1. Y$_2$Zn$_5$Si (P2$_1$/m): r²SCAN DOS within ~0.4 eV of E$_F$ 0.329 states/eV per atom